With HSE06 hybrid DFT, we obtain for HfTaNbCu (space group F-43m) (remark: without LO-TO splitting) a highest phonon wavenumber at q = 0 (without LO–TO splitting) of 206 cm⁻¹.
With r2SCAN meta-GGA, we obtain for EuMnCoP2 (space group I-4m2) (remark: doubtful: it relaxed to a cell whose proportions differ from the given one's by over 8%; without LO-TO splitting) a highest phonon wavenumber at q = 0 (without LO–TO splitting) of 368 cm⁻¹.
With GGA-PBEsol, we obtain for CeCoGe3 (space group I4mm) (uniaxial ε_[100] = +1%, ε_⊥ = 0) (remark: without LO-TO splitting) a highest phonon wavenumber at q = 0 (without LO–TO splitting) of 312 cm⁻¹.
Calculations on MnPd5 (space group P-62m) ([1-100]–[11-20] shear strain: +6.75%) with GGA-PBEsol (remark: not the ground state; doubtful: the differences between the cells may be largely numerical noise or rounding; without LO-TO splitting) yield a highest phonon wavenumber at q = 0 (without LO–TO splitting) of 225 cm⁻¹.
Calculations on Zr5Al2 (space group C2/m) (at 6 GPa) with EAM (force field) (remark: without LO-TO splitting) yield a highest phonon wavenumber at q = 0 (without LO–TO splitting) of 239 cm⁻¹.
With MACE-MPA-0 (machine-learned potential), we obtain for Cd4Zn2Se2Te3S (space group P1) (remark: without LO-TO splitting) a highest phonon wavenumber at q = 0 (without LO–TO splitting) of 255 cm⁻¹.
With PET-OMAD-S (machine-learned potential), we obtain for KYS2 (space group R-3m) (ε_biax = -1% in the (11-20) plane) (remark: without LO-TO splitting) a highest phonon wavenumber at q = 0 (without LO–TO splitting) of 270 cm⁻¹.
Calculations on Sc6Ag4AlIn (space group I4/mmm) with r2SCAN meta-GGA (remark: without LO-TO splitting) yield a highest phonon wavenumber at q = 0 (without LO–TO splitting) of 275 cm⁻¹.
With r2SCAN meta-GGA, we obtain for HfWO4 (space group I41md) (remark: without LO-TO splitting) a highest phonon wavenumber at q = 0 (without LO–TO splitting) of 736 cm⁻¹.
With r2SCAN meta-GGA, we obtain for Cu4AlGaS6 (space group Cm) (ε_biax = -1.2% in the (001) plane) (remark: without LO-TO splitting) a highest phonon wavenumber at q = 0 (without LO–TO splitting) of 456 cm⁻¹.
Calculations on Zr2CuGe (space group P4/mmm) (at the lattice parameters of Ti2CuGe) with r2SCAN meta-GGA (remark: without LO-TO splitting) yield a highest phonon wavenumber at q = 0 (without LO–TO splitting) of 322 cm⁻¹.
With GGA-PBEsol, we obtain for TaPt (space group P4/nmm) (remark: without LO-TO splitting) a highest phonon wavenumber at q = 0 (without LO–TO splitting) of 181 cm⁻¹.